DFT results

Q: What does rev-vdW-DF2 give for SiH2I(ads) → SiHI(ads) + H(ads) on Si-terminated Mo3Si(110) (remark: not checked against measurements)?
A: The ΔE of reaction with adsorbates at infinite separation is -0.01 eV.

Task: estimate the optB88-vdW//rev-vdW-DF2 result for the reaction CO* → C* + O* on Ni/Si-terminated NiSi(010) (axes b < a < c) (remark: not checked against measurements).
Answer: ΔE of reaction with adsorbates at infinite separation -1.00 eV

Task: estimate the rev-vdW-DF2 result for *CH2NH2 → *CH2NH + *H over Rh(111) (remark: not checked against measurements).
Answer: ΔE of reaction with adsorbates at infinite separation 0.05 eV

Task: estimate the RPBE//rev-vdW-DF2 result for *PF2O → *PF2 + *O over Ir(111) (remark: not checked against measurements).
Answer: ΔE of reaction with adsorbates at infinite separation 0.54 eV

Q: What does optB88-vdW//rev-vdW-DF2 give for the conversion of adsorbed CH2CC and adsorbed oxygen into adsorbed CHCC and adsorbed OH on Ru(10-15) (remark: not checked against measurements)?
A: The ΔE of reaction with adsorbates at infinite separation is 0.59 eV.

Q: What does rev-vdW-DF2 on r²SCAN+rVV10 geometries give for the reaction Si-O + H2O → Si-OH + H-O of one molecule with one Si-O bond in organosilicate glass (SiCOH) with one methyl group to three Si (modelled as Si30C10O55H30) (at one 1.63 Å bond picked for a low product, with the attacked Si bonded to 3 O and 1 C, and the leaving O to 2 Si at an angle of 151° to the bond) (remark: the same calculation in r2SCAN+rVV10 missed its lab check on reaction energies; the glass is a bond-switching model)?
A: The ΔrE relative to the infinitely separated molecule and glass, negative if exoergic is -0.74 eV.

Q: What does optB88-vdW//r²SCAN+rVV10 give for the reaction O-H* + Mo(PhEt)2 → O-Mo(PhEt)(PhEt·H)* (Mo(PhEt)2 = bis(ethylbenzene)molybdenum) at a full inhibitor layer of butylphosphonic acid (bound by BuPO3H2 + OH* → PC4H10O3* + H2O; 3.4 per nm²), less one molecule per cell, on amorphous SiO2 with 4.1 OH per nm² (1.45 nm² cell) (remark: not checked against measurements; a spectator ligand has slipped on or left its metal; one patch of a glass that a learned potential made; the slab has a lower form)?
A: The reaction energy to the adsorbed products, relative to the separated reactants is -0.35 eV.

Q: What does rev-vdW-DF2 give for CH3O(ads) → HCHO(ads) + H(ads) on Al-terminated Al3Ti(110) (remark: not checked against measurements)?
A: The ΔE of reaction with adsorbates at infinite separation is 0.85 eV.

Q: What does ωB97M-V//r²SCAN+rVV10 give for the etch step *Hf + *OH + HF(g) + HF(g) → *Hf-F + HF(g) + H2O(g) (HF turning OH into H2O, with a second HF as the proton's relay) on hydroxylated monoclinic HfO2(-111), with 2.3 terminal OH, 2.3 bridging OH and 2.3 H2O per nm² (1.31 nm² cell) (remark: not checked against measurements; the product is barely a minimum)?
A: The ΔE_rxn (separated reactants → adsorbed products, before desorption) is -2.29 eV.

Q: What does ωB97M-V//r²SCAN+rVV10 give for the reaction Ru(C6H6)(chd·H)* + H2 → RuH(C6H6)* + chd·H2 on amorphous Si3N4 with 4.3 NH2 and 4.3 NH per nm², carrying the product of N-H* + Ru(C6H6)(chd) → N-Ru(C6H6)(chd·H)* (lateral cell area: 1.16 nm²) (remark: not checked against measurements; its edge-sharing tetrahedra may be unusually reactive; one patch of a glass that a learned potential made; other bonds change too; the precursor's own reaction is doubtful; the slab has a lower form)?
A: The reaction energy to the adsorbed products, relative to the separated reactants is -0.49 eV, the reaction energy from the separated reactants to the separated products is 1.63 eV and the E_des of the gaseous product is 2.12 eV.

Task: estimate the rev-vdW-DF2 result for CCN(ads) → C2(ads) + N(ads) on Si-terminated NbSi2(10-12) (remark: not checked against measurements; the surface itself rearranges).
Answer: ΔE of reaction with adsorbates at infinite separation -0.11 eV

Q: What does optB88-vdW//rev-vdW-DF2 give for the loss of one H atom from adsorbed CH3CCH to the Al/Ir-terminated IrAl(110) surface, leaving CH3CC* and H* (remark: not checked against measurements)?
A: The ΔE of reaction with adsorbates at infinite separation is 0.54 eV.

Q: What does RPBE//rev-vdW-DF2 give for CCCCC* → CCCC* + C* on Si-terminated IrSi(011) (b < a < c setting) (remark: not checked against measurements)?
A: The ΔE of reaction with adsorbates at infinite separation is 0.77 eV.

Task: estimate the rev-vdW-DF2 result for the reaction TiCpCl3* + Al(CH3)2Cl* → TiCpCl2* + Al(CH3)2Cl2* on Al-terminated γ-TiAl(110) (remark: this method puts whole depositions too far uphill).
Answer: ΔE of reaction with adsorbates at infinite separation -0.83 eV

Q: What does rev-vdW-DF2//r²SCAN+rVV10 give for the reaction Ge2H6 → GeH3* + GeH3* (opening one of the surface's Si-Ge bonds) on H-covered Si0.5Ge0.5(100)-(2×1) in which both atoms of every dimer carry one H each (lateral cell area: 1.22 nm²) (remark: not checked against measurements; one random arrangement of the alloy)?
A: The reaction energy to the adsorbed products, relative to the separated reactants is 1.14 eV.

Task: estimate the rev-vdW-DF2 on r²SCAN+rVV10 geometries result for the reaction Hf-N + HF → Hf-F + H-N of one molecule with one Hf-N bond in amorphous Hf2Si2O5N2 (at one 2.12 Å bond picked for a low product, with the attacked Hf bonded to 3 N and 3 O, and the leaving N to 2 Si and 1 Hf at angles of 121° and 123° to the bond) (remark: the same calculation in r2SCAN+rVV10 missed its lab check on reaction energies; a learned potential made the glass; other bonds change too; the search is unsure in glasses with a metal; the molecule splits at another bond first; the attacked bond doesn't fully break).
Answer: ΔrE relative to the infinitely separated molecule and glass, negative if exoergic -1.96 eV

Task: estimate the rev-vdW-DF2 result for *CH3C(O)CHO → *CH3C(CH)O + *O over Cu(111) (remark: not checked against measurements).
Answer: ΔE of reaction with adsorbates at infinite separation 0.31 eV

Task: estimate the r²SCAN+rVV10 result for the reaction MoCl5 → MoCl4* + Cl* at a full inhibitor layer of trimethoxy(phenyl)silane (bound by SiPh(OMe)3 → SiC9H13O3* + ½ H2; 1.3 per nm²), less one molecule per cell, on bare Mo(110) (1.54 nm² cell) (remark: not checked against measurements; other bonds change too).
Answer: reaction energy to the adsorbed products, relative to the separated reactants -8.97 eV

Q: What does RPBE//rev-vdW-DF2 give for the reaction (Cp)* → CHCHCHCHCH* on Ni-terminated δ-Ni2Si(100) (axes b < a < c) (remark: not checked against measurements)?
A: The ΔE of reaction with adsorbates at infinite separation is 0.92 eV.

Q: What does RPBE//rev-vdW-DF2 give for the reaction Ni(EtCp)* + H* → Ni* + EtCpH* on Al/Ni-terminated NiAl(110) (EtCpH: 1-ethylcyclopentadiene) (remark: this method puts whole depositions too far uphill)?
A: The ΔE of reaction with adsorbates at infinite separation is 1.71 eV.

Q: What does RPBE//rev-vdW-DF2 give for the surface reaction TiI(ads) + H(ads) → Ti(ads) + HI(ads) on TiN(100), N/Ti-terminated (remark: this method puts whole depositions too far uphill)?
A: The ΔE of reaction with adsorbates at infinite separation is 2.30 eV.

Task: estimate the rev-vdW-DF2 result for the decomposition of HCO* to CO* and H* on the Sc/Si-terminated (010) surface of ScSi indexed with c < a < b (remark: not checked against measurements; the program warned about an electronic state).
Answer: ΔE of reaction with adsorbates at infinite separation 0.04 eV

Q: What does r²SCAN+rVV10 give for the etch step F2(g) → F (on 1 Mg and 1 O) + F (on 1 Mg) (F2 breaking its F-F bond) on bare (100)-oriented MgO substrate (periodic slab with a lateral area of 1.41 nm²) (remark: not checked against measurements)?
A: The reaction energy from separated reactants to product is -1.54 eV.

Task: estimate the rev-vdW-DF2//r²SCAN+rVV10 result for the reaction [C6H13S]* + HfCl4 → Cl* + [C6H13S]HfCl3 at a full inhibitor layer of hexanethiol (bound by HexSH → C6H13S* + ½ H2; 6.1 per nm²), less one molecule per cell, on bare W(110) (1.48 nm² cell) (remark: not checked against measurements; the reference layer relaxed to a lower form).
Answer: reaction energy from the separated reactants to the separated products 2.26 eV